Q: What does harmonic transition-state theory on optB88-vdW//rev-vdW-DF2 give for the reaction MoH2Cp2* → MoH2(Cp)* + (Cp)* on Mo(110) precovered with 1.1 (Cp) per nm² (1.75 nm² of surface per periodic cell) (remark: the same calculation in rev-vdW-DF2 missed its lab check on clean surfaces' barriers; the barrier may be far too high, as the path may not begin at the reactant's lowest pose; may be too fast, as any rise to the separated fragments isn't counted)?
A: The log10 of the unblocked reaction probability per gas-surface encounter at 300 °C (no blocking by the layer) is 0.0.

Q: What does harmonic transition-state theory on rev-vdW-DF2 give for RuO2(a) → RuO(a) + O(a) on the Ru(0001) surface with a preadsorbed nitrogen density of 5.9 atoms/nm² (1.02 nm² of surface per periodic cell) (remark: this method missed its lab check on clean surfaces' barriers; any barrier to entering the layer is left out)?
A: The log10 of the unblocked reaction probability per gas-surface encounter at 300 °C (no blocking by the layer) is 0.0.